[DFT-PBEsol] Sc4AuAg2Cd [R-3m, No. 166]: mean atomic volume = 19.6 Å3/atom